Computed values

Formula	Symmetry	Functional	Result
BiCo₂O₆	P3̄1m, no. 162	DFT-r2SCAN	smallest principal plasma frequency 1.65 eV; largest principal value of the plasma frequency tensor 2.78 eV; plasma frequency along the a axis 1.65 eV; plasma frequency along the b axis 1.65 eV; plasma frequency for light polarized along c 2.78 eV; RMS Fermi velocity v_F,rms 1.74 10⁵ m/s
LaRh3Zn2	P6/mmm	DFT-r2SCAN	smallest principal plasma frequency 3.45 eV; largest principal value of the plasma frequency tensor 5.55 eV; plasma frequency along the a axis 3.45 eV; plasma frequency along the b axis 3.45 eV; plasma frequency for light polarized along c 5.55 eV; RMS Fermi velocity v_F,rms 5.01 10⁵ m/s
ordered PdIn₀.₅Al₀.₅	P4/mmm, no. 123	DFT-r2SCAN	smallest principal plasma frequency 6.74 eV; largest principal value of the plasma frequency tensor 7.73 eV; plasma frequency along the a axis 7.73 eV; plasma frequency along the b axis 7.73 eV; plasma frequency for light polarized along c 6.74 eV; RMS Fermi velocity v_F,rms 10.59 10⁵ m/s
Nb₂FeCo₃	P6₃/mmc, no. 194	DFT-r2SCAN	smallest principal plasma frequency 1.82 eV; largest principal value of the plasma frequency tensor 2.10 eV; RMS Fermi velocity v_F,rms 1.26 10⁵ m/s; resistivity–mean free path product 18.5 10⁻¹⁶ Ω m²; resistivity–mean free path product along the most favorable axis 15.2 10⁻¹⁶ Ω m²; ρ_0λ along the worst transport axis 20.7 10⁻¹⁶ Ω m²
CaNiIn₄	Cmcm, no. 63	DFT-r2SCAN	smallest principal plasma frequency 4.04 eV; largest principal value of the plasma frequency tensor 5.93 eV; plasma frequency along the a axis 5.93 eV; plasma frequency along the b axis 4.04 eV; plasma frequency for light polarized along c 5.00 eV; RMS Fermi velocity v_F,rms 8.12 10⁵ m/s
triple perovskite LiBa₃Os₂O₉	-	DFT-r2SCAN	smallest principal plasma frequency 0.47 eV; largest principal value of the plasma frequency tensor 0.77 eV; plasma frequency along the a axis 0.47 eV; plasma frequency along the b axis 0.47 eV; plasma frequency for light polarized along c 0.77 eV; RMS Fermi velocity v_F,rms 0.84 10⁵ m/s
Sc₂SbS	Pnma, no. 62	DFT-r2SCAN	smallest principal plasma frequency 1.48 eV; largest principal value of the plasma frequency tensor 2.55 eV; plasma frequency along the a axis 2.55 eV; plasma frequency along the b axis 2.55 eV; plasma frequency for light polarized along c 1.48 eV; RMS Fermi velocity v_F,rms 3.47 10⁵ m/s
Sc2ZnN	Cmcm	DFT-r2SCAN	smallest principal plasma frequency 1.35 eV; largest principal value of the plasma frequency tensor 4.28 eV; plasma frequency along the a axis 4.28 eV; plasma frequency along the b axis 1.35 eV; plasma frequency for light polarized along c 2.19 eV; RMS Fermi velocity v_F,rms 3.26 10⁵ m/s
Ta₆Fe₇ μ phase	-	r²SCAN+rVV10	smallest principal plasma frequency 1.31 eV; largest principal value of the plasma frequency tensor 2.52 eV; plasma frequency along the a axis 2.52 eV; plasma frequency along the b axis 2.52 eV; plasma frequency for light polarized along c 1.31 eV; RMS Fermi velocity v_F,rms 1.81 10⁵ m/s
Nd₆Zn₅	Immm, no. 71	DFT-r2SCAN	smallest principal plasma frequency 2.78 eV; largest principal value of the plasma frequency tensor 3.00 eV; plasma frequency along the a axis 3.00 eV; plasma frequency along the b axis 2.93 eV; plasma frequency for light polarized along c 2.78 eV; RMS Fermi velocity v_F,rms 2.93 10⁵ m/s
Ti₂GaN	P6₃/mmc, no. 194	DFT-r2SCAN	smallest principal plasma frequency 3.77 eV; largest principal value of the plasma frequency tensor 3.84 eV; plasma frequency along the a axis 3.84 eV; plasma frequency along the b axis 3.84 eV; plasma frequency for light polarized along c 3.77 eV; RMS Fermi velocity v_F,rms 4.22 10⁵ m/s